* CdZnCo2F8 (Cmmm): r2SCAN+U hole effective mass along a 37 m_e
* trigonal samarium oxysulfide (Sm₂O₂S) (P3̄m1): DFT-r2SCAN (remark: 4f levels left out) bandgap pressure coefficient α_P 18.5 meV/GPa, computed ∂E_g/∂(ln V) -2.25 eV, computed V(∂E_g^dir/∂V) -3.37 eV, B 122 GPa